First-principles data

Task: estimate the r2SCAN+rVV10 result for monoclinic (P21/c) ZrO2 with Sc on 6.25% of cation sites and F on 3.12% of anion sites (stress-free, one quasi-random Zr30Sc2O62F2 cell) (remark: not checked against measurements).
Answer: pseudocubic short-axis length 5.136 Å, intermediate pseudocubic lattice constant 5.216 Å and largest pseudocubic lattice parameter 5.303 Å

Task: estimate the r2SCAN on HSE06 geometries result for a pair made of a H interstitial defect and C replacing O in ordered Hf0.5Zr0.5O2 (No. 7) (polar orthorhombic phase, Hf and Zr in alternate (001) planes, charge 0, spin 1/2, on the O site with 2 Hf and 1 Zr at a mean 2.11 Å, about C1 symmetry, nucleus: Hf with 6 O at 2.07 to 2.23 Å, 1 C at 2.15 Å and 1 H at 2.54 Å, 2.15 Å from the atom with the most spin) (remark: this charge is never the stable one; the isotropic part lacks core polarization).
Answer: isotropic component of the ¹⁷⁷Hf hyperfine tensor -28.0 MHz and dipolar ¹⁷⁷Hf hyperfine coupling constant T (A∥ = a_iso + 2T) 1.34 MHz

Task: estimate the r2SCAN+rVV10 result for tetrakis(dimethylamido)hafnium adsorbed on a full inhibitor layer of methanesulfonic acid (bound by MeSO3H + OH* → CH3SO3* + H2O; 4.2 per nm²) on amorphous HfO2 with 6.7 OH per nm² (1.19 nm² cell) (remark: not checked against measurements; one patch of a glass that a learned potential made).
Answer: molecular adsorption energy (negative if bound) -0.93 eV

Task: estimate the PBEsol ΔSCF on r2SCAN+rVV10 geometries result for a Cl atom (in Cl2Si; bonded to Si, and to Ir of the surface) of reacted SiHCl3 (split into Cl2Si (on Ir and O), H (on O) and Cl (on Ir)) on Ir(111)-(2×2) with 0.25 ML of O in fcc sites (coverage 0.98 per nm²) (remark: not checked against measurements; other products may be lower).
Answer: ΔBE(Cl 2p3/2) vs. Cl bonded to Si in SiHCl3(g) (adsorbate-free surface work function Φ added) -1.89 eV

Q: What does r2SCAN-D4//ωB97X-D3(BJ) give for the gas-phase dissociative electron attachment e⁻ + Ta(NtBu)(OH)2 → Ta(OH)2 + NtBu⁻ (remark: not checked against measurements; a ground state's spin is unsure)?
A: The thermodynamic energy threshold E_thr at 0 K is 5.44 eV.

Q: What does rev-vdW-DF2 with HSE06 band edges give for Al replacing Ga in monoclinic Ga2O3 (on the 4i site with 4 O neighbours at a mean 1.85 Å, with the pure elements as reservoirs) (remark: not checked against measurements)?
A: The defect formation energy with EF halfway between the VBM and CBM is -2.88 eV and the energetically most favorable charge state, Fermi level halfway between VBM and CBM is 0.00 e.

Task: estimate the r2SCAN with HSE06 band edges result for Ti replacing Al in zincblende AlAs (No. 216) (remark: less sure for a partly filled d or f shell; this method missed its lab check).
Answer: (0/1+) defect level above the top of the valence band 1.01 eV, donor ionization energy (0/1+) 1.08 eV, acceptor ionization energy (1−/0) 1.81 eV and (1−/0) defect level below the bottom of the conduction band 0.28 eV

Task: estimate the PBEsol ΔSCF on r2SCAN+rVV10 geometries result for an S atom (in C2H5S; bonded to C, and to 3 Mo of the surface) of reacted EtSH (split into C2H5S (on Mo) and H (on Mo)) on (110) surface of molybdenum with a 2×1 superstructure of oxygen in threefold hollows at half-monolayer coverage (coverage 0.89 per nm²) (remark: not checked against measurements; other products may be lower).
Answer: core-level S 2p3/2 binding-energy shift (relative to S bonded to H and C in gaseous EtSH, after adding the adsorbate-free surface's work function) -1.67 eV

Q: What does LC-ωPBE-D3(BJ)/SMD//B3LYP-D4 give for the aqueous cleavage of the Si-Si bond of SiHF-Si on an edge of a ten-atom cage cut from silicon and capped with H, as on a (100) face (a cluster model of silicon) by OH⁻ (3 further explicit waters, etchant at 1 mol/L, associative path) (remark: this method missed its lab check; in ωB97M-V/SMD it lies below a neighboring minimum, so is no barrier from that side)?
A: The ΔG‡(TS1) relative to separated reactants (Si–O formation + 2 H transfers, 25 °C) is 41.2 kJ/mol.

Q: What does r2SCAN+rVV10 give for W_4 cluster on monolayer WSe2 (lowest form found, unreacted with the surface) (remark: this method missed its lab check)?
A: The formation energy per atom with respect to bulk metal is 4.19 eV and the cluster binding energy per atom with respect to atoms in vacuum (> 0 if bound) is 4.16 eV.

Task: estimate the optB86b-vdW result for R-type (parallel) bilayer InSe with the stacking sequence AbbA BccB (at -4% biaxial strain, sites lettered from the bottom, anions in capitals) (remark: not checked against measurements).
Answer: potential step (top vacuum minus bottom vacuum) -15.8 mV, wavenumber of the rigid-layer shear mode 11.8 cm^-1, wavenumber of the rigid-layer breathing mode 22.6 cm^-1 and electrostatic potential offset Δφ of the upper layer relative to the lower (averaged over atomic positions) -15.2 mV

Q: What does transition-state theory on optB88-vdW//r2SCAN+rVV10 give for trimethylaluminium adsorbed on a full inhibitor layer of (dimethylamino)trimethylsilane (bound by SiMe3(NMe2) → SiC5H14N* + ½ H2; 2.0 per nm²), less one molecule per cell, on bare (110) face of tungsten (1.48 nm² cell) (remark: not checked against measurements; with estimated vibrations)?
A: The kB T² d ln k_des/dT for molecular desorption at 250 °C is 1.83 eV, the log10 of the first-order rate constant for molecular desorption in s⁻¹ at 150 °C is -2.5, the log10 of the first-order rate constant for molecular desorption in s⁻¹ at 250 °C is 1.7 and the log10 of the first-order rate constant for molecular desorption in s⁻¹ at 350 °C is 4.5.

Q: What does r2SCAN ΔSCF on r2SCAN+rVV10 geometries give for an O atom (in C3NiO3; bonded to C; O-C 1.17 Å; one of 2 alike) of the adsorbed product of the step Ni(CO)4 → Ni(CO)3* + CO* on adsorbate-free Ru (0001) facet (coverage 0.99 per nm²) (remark: its lab check passed, but had no case like this; the product may have lower forms)?
A: The EB(O 1s) (EF = 0, calibrated to one experimental line) is 531.27 eV.

Q: What does r2SCAN ΔSCF on r2SCAN+rVV10 geometries give for a surface Ni atom (bonded to 4 Si, and to Br of the adsorbate; 0.2 Å above the adsorbate-free surface's top heavy atom) beside intact adsorbed SiBr4 on clean NiSi(010) (Pnma setting, b the shortest axis) (coverage 0.89 per nm²) (remark: its lab check passed, but had no case like this; the thin slab distorts; the surface is metastable, as it has a lower form; its calibration, in a metal, may not carry over; at best metastable, as a reacted form is lower)?
A: The EB(Ni 2p3/2) (EF = 0, calibrated to one experimental line) is 852.90 eV.

Q: What does transition-state theory on ωB97M-V//r2SCAN+rVV10 with a CCSD(T) cluster correction give for the reaction SiH2* → Si* + H2(g) (elimination from an adsorbed fragment; the group's H leaves with one of its own H atoms) bridging neighbouring atoms of two dimers in one row (Ge and Ge) on otherwise H-covered Ge(001)-2×1 (2.56 nm² cell) (remark: not checked against measurements)?
A: The log₁₀ of the first-order rate constant for barrier crossing at 300 °C, in s⁻¹ is -4.5, the log₁₀ of the first-order rate constant for barrier crossing at 400 °C, in s⁻¹ is -1.8 and the log₁₀ of the first-order rate constant for barrier crossing at 500 °C, in s⁻¹ is 0.2.

Q: What does PBE0-D3(BJ) give for the gas-phase reaction Sb(NEtMe)3 → Sb(NEtMe)2 + NEtMe (remark: not checked against measurements)?
A: The ΔH_diss(298 K) of the bond is 218.0 kJ/mol and the reaction entropy ΔSr (298 K, 1 bar) is 220 J/(mol K).

Task: estimate the hybrid DFT (HSE06) result for one H sitting in an O vacancy of amorphous Ga-Zn oxide having Ga:Zn = 1:2 (mean over 3 sites with 4 Zn around the site) (remark: a learned potential made the glass; not checked against measurements; leaves out levels buried in the valence band; some of its traps are shallow in r2SCAN, and may ionise in a larger cell).
Answer: Ed − EC (filled KS defect level), q = -1 -0.77 eV

Q: What does DFT (PBEsol) give for the band of the symmetric C-H stretch of CH2 bonded to two C (one mode per cell) at the reacting site after the step O-H* + Si(nPr)(OMe)3 → O-Si(nPr)(OMe)2* + MeOH on (101) surface of α-cristobalite SiO2 with 4.9 Q³ silanols/nm² (1.6 nm² cell) (remark: not checked against measurements; the product may have lower forms)?
A: The absolute IR intensity A per cell (E-field perpendicular to the surface) is 2.1 km/mol.

Task: estimate the DFT (r2SCAN) result for erbium-doped HfO2 in the polar Pca2_1 phase, Er on 6.25% of cation sites with compensating V_O on 1.56% of O sites ((001) film at -2% biaxial strain, one quasi-random Hf30Er2O63 cell, single domain, axis 1 the long one and 3 along the polarization as counted from fluorite) (remark: not checked against measurements).
Answer: elastic modulus C11 443 GPa, elastic modulus C22 409 GPa, elastic modulus C33 429 GPa, elastic modulus C23 150 GPa, elastic modulus C13 140 GPa and elastic modulus C12 195 GPa

Task: estimate the ωB97X-D3(BJ) result for gaseous SeOF⁻ (singlet, anion of: fluorooxoselenium).
Answer: distance between Se and O 1.670 Å, distance between Se and F 1.864 Å and F–Se–O valence angle 104 degrees

Q: What does DFT (r2SCAN) give for an O atom (bonded to 3 In; 2.03 Å from the defect) at interstitial H (charge +1; as a hydroxyl; nearest metals Ga at 2.5 Å, In at 2.8 Å, In at 2.9 Å, In at 3.0 Å and In at 3.0 Å) in amorphous InGaZnO4 of low density (4.75 g/cm³) (remark: not checked against measurements; a learned potential made the glass; includes a lasting rearrangement of the glass; without the cell's charged background, about 0.2 eV higher per unit of positive charge; with the core hole its sign may differ)?
A: The initial-state O 1s binding energy relative to the average for oxygen in the defect-free film is 0.06 eV and the initial-state O 1s core-level shift (CLS) from the same atom's binding energy in the pristine structure is 0.46 eV.

Task: estimate the RPBE on rescaled r2SCAN geometries result for a N interstitial defect in Cu (No. 225) (under 1 bar each of NH3 and H2, if no compound forms) (remark: the same calculation in r2SCAN missed its lab check on heats of solution).
Answer: log10 of the nitrogen solubility (atoms per host atom) at 100 °C -37.4, log10 of the nitrogen solubility (atoms per host atom) at 400 °C -20.2 and log10 of the nitrogen solubility (atoms per host atom) at 800 °C -12.0

Q: What does r2SCAN+rVV10 give for the reaction O-H* + GaEt3 → O-GaEt2* + C2H6 (first ligand exchange) on hydroxylated rutile SnO2(110), with 4.7 terminal OH and 4.7 bridging OH per nm² (1.29 nm² cell) (remark: not checked against measurements; other bonds change too; sensitive to the slab's thickness)?
A: The ΔE_rxn from the separated reactants to the separated products is -2.23 eV, the energy of the adsorbed products relative to the separated reactants, before desorption is -2.44 eV and the energy required to desorb the gaseous product is 0.21 eV.

Task: estimate the r2SCAN+rVV10 on rev-vdW-DF2 geometries result for single Zn atom on suspended single-layer 1H-NbS2 with one V_S in the top face (remark: not checked against measurements; from below, a trap on the path costs more to leave; noisy, as this method makes the sheet falsely magnetic).
Answer: top-to-bottom penetration barrier (Eb) from the as-landed adsorbed state 2.69 eV and through-layer migration barrier for an atom landing on the lower face, relative to its landing site 2.16 eV

Q: What does HSE06 on r2SCAN geometries give for a recoiling C atom in SiC (P63mc) (4H polytype, on one of the polytype's inequivalent sites, bonded to 4 Si, 192-atom cell at 0 K, kicked about 3° off [11-20], 36° from pointing at a bonded neighbour, on a line that passes 0.2 Å from the C atom 3.1 Å ahead, one trajectory after a recoil of 20.6 eV) (remark: not checked against measurements)?
A: The max. PE over trajectory frames (perfect lattice taken as zero) is 17.90 eV.

Task: estimate the harmonic transition-state theory on rev-vdW-DF2 result for the reaction Ru(acac)3* → Ru(acac)2* + acac* on Al-terminated RuAl(100) precovered with 1.2 acac per nm² (1.61 nm² cell, acac: acetylacetonate) (remark: this method missed its lab check on clean surfaces' barriers; the path may rise further; only an estimate, as no saddle converged; may be too fast, as any rise to the separated fragments isn't counted).
Answer: log₁₀ of the forward rate constant kf (s⁻¹) at 200 °C 11.9, log₁₀ of the forward rate constant kf (s⁻¹) at 300 °C 12.0 and log₁₀ of the forward rate constant kf (s⁻¹) at 400 °C 12.0

Task: estimate the HSE06 on r2SCAN+rVV10 geometries result for P21/c-phase ZrO2 with 12.5% of cation sites Y, 6.25% of cation sites Ce and 3.12% of O sites vacant to compensate charge (stress-free, one quasi-random Zr26Y4Ce2O62 cell) (remark: not checked against measurements; the polar phase is strongly distorted).
Answer: HOMO energy relative to the polar Pca2_1 phase, anion-aligned -0.09 eV and ΔE_CBM vs polar Pca21 phase (anion alignment) 0.11 eV

Q: What does ωB97M-V/SMD//B3LYP-D4 with no outer waters give for aqueous [Zn(C5H8NO2)(H2O)4]⁺ (octahedral, singlet, ligand bound by 1 amine N and 1 carboxyl O; ligand, in any protonation state: L-prolinate)?
A: The IAO partial charge of Zn is 1.55 e, the intrinsic atomic orbital charge on the L-prolinate ligand is -0.81 e, the mean IAO partial charge on the H₂O ligands is 0.06 e and the q_IAO(most positive H) is 0.432 e.

Q: What does HSE06-D3(BJ) on r2SCAN+rVV10 geometries give for an AbA AbA-stacked MoSe2 bilayer at 0° twist (under a vertical pressure of 2 GPa, sites lettered from the bottom, anions in capitals) (remark: not checked against measurements; sensitive to the layer spacing, which this method didn't relax)?
A: The generalized stacking fault energy (enthalpy) relative to AbA BcB is 211.97 meV per unit cell.

Task: estimate the harmonic transition-state theory on r2SCAN+rVV10//rev-vdW-DF2 result for BO* + * → B* + O* on Si-terminated NbSi2(10-12), with * a surface site (remark: the same calculation in rev-vdW-DF2 missed its lab check on barriers).
Answer: log₁₀ of the forward rate constant kf (s⁻¹) at 200 °C 5.2, log₁₀ of the forward rate constant kf (s⁻¹) at 300 °C 6.5 and log₁₀ of the forward rate constant kf (s⁻¹) at 400 °C 7.4

Q: What does rev-vdW-DF2 give for SiI3OC(CH3)(CHC(CH3)(O)) adsorbed on Si-terminated MnP-type RhSi(011) (axes b < a < c) (remark: this method missed its lab check on binding energies; a lower, chelated state may have been missed)?
A: The harmonic free energy of adsorption at 10 Pa and 200 °C is -0.94 eV, the harmonic free energy of adsorption at 10 Pa and 300 °C is -0.61 eV and the harmonic free energy of adsorption at 10 Pa and 400 °C is -0.29 eV.

Task: estimate the LAK result for AgAuZn2 (Fm-3m) (remark: not checked against measurements).
Answer: ballistic-limit conductance per cross-sectional area, current crossing the (001) plane 0.877 ×10¹⁵ S/m², ballistic-limit conductance per cross-sectional area, current crossing the (110) plane 0.857 ×10¹⁵ S/m², ballistic-limit conductance per cross-sectional area, current crossing the (111) plane 0.888 ×10¹⁵ S/m² and mean ballistic G/A, averaged over all planes 0.872 ×10¹⁵ S/m²